First-principles data

## single Pb atom on free-standing monolayer 1H-MoS₂ with a single Mo vacancy
r²SCAN+rVV10 results
remark: this method missed its lab check
binding energy (at its deepest site, against the free atom, positive if bound): 4.07 eV
energy relative to the free atom (at the transition state for passing through): -2.79 eV
energy relative to bulk Pb (at its deepest site): -0.97 eV
energy relative to bulk Pb (at the transition state for passing through): 0.32 eV
energy relative to an adatom on the pristine sheet (at its deepest site): -2.96 eV
energy relative to an adatom on the pristine sheet (at the transition state for passing through): -1.67 eV

## one W atom on free-standing monolayer 1T-PtS2 with one S vacancy in the upper face
RPBE on r²SCAN+rVV10 geometries results
remark: the same calculation in r2SCAN+rVV10 missed its lab check; a lower state that displaces an atom of the sheet isn't counted
binding energy (at its deepest site, against the free atom, positive if bound): 5.19 eV

## aluminium (Fm3̄m, no. 225), H_i-N_i defect pair, 2.70 Å pair in a 108-site cell, first shells of 4 Al for H and 4 Al for N, 1 host atom common to both
PBEsol on rescaled r²SCAN geometries results
remark: not checked against measurements; takes r2SCAN's k-mesh correction, which is too large for this functional
binding energy (positive if they attract): 0.099 eV

## one Fe atom on free-standing monolayer 1H-MoSe2 with two Se vacancies, one in each face and as close as they can be
rev-vdW-DF2 on r²SCAN+rVV10 geometries results
remark: the same calculation in r2SCAN+rVV10 missed its lab check
binding energy (at its deepest site, against the free atom, positive if bound): 3.63 eV
energy relative to the free atom (at the transition state for passing through): -2.36 eV
energy relative to an adatom on the pristine sheet (at its deepest site): -1.78 eV
energy relative to an adatom on the pristine sheet (at the transition state for passing through): -0.50 eV

## copper dialuminide (I4/mcm, no. 140), interstitial C paired with Ti substituting for Al, θ phase structure, 96-site supercell, 2.07 Å apart, sharing 3 host neighbours, C beside 4 Al
RPBE on rescaled r²SCAN geometries results
remark: not checked against measurements; the interaction reaches far, so further shells and periodic images may matter; may not be converged with the k-mesh
binding energy (positive if they attract): 0.099 eV

## Cu (Fm-3m), Mo-N pair (Mo on Cu's site and interstitial N), 108-site supercell, 1.84 Å apart, sharing 4 host neighbours, N beside 5 Cu
PBEsol on rescaled r²SCAN geometries results
remark: not checked against measurements
binding energy (positive if they attract): 1.342 eV

## single Sb atom on free-standing monolayer 1H-TaS₂ with a single Ta vacancy
r²SCAN+rVV10 on rev-vdW-DF2 geometries results
remark: this method missed its lab check; noisy, as this method makes the sheet falsely magnetic
binding energy (at its deepest site, against the free atom, positive if bound): 4.34 eV
energy relative to the free atom (at the transition state for passing through): -3.07 eV
energy relative to an adatom on the pristine sheet (at its deepest site): -2.53 eV
energy relative to an adatom on the pristine sheet (at the transition state for passing through): -1.26 eV

## one In atom on free-standing monolayer 1H-MoSe2 with O in place of one Se of the upper face
r²SCAN+rVV10 results
remark: this method missed its lab check
binding energy (at its deepest site, against the free atom, positive if bound): 1.80 eV
energy relative to the free atom (at the transition state for passing through): 3.45 eV
energy relative to bulk In (at its deepest site): 0.85 eV
energy relative to bulk In (at the transition state for passing through): 6.09 eV
energy relative to an adatom on the pristine sheet (at its deepest site): -0.59 eV
energy relative to an adatom on the pristine sheet (at the transition state for passing through): 4.66 eV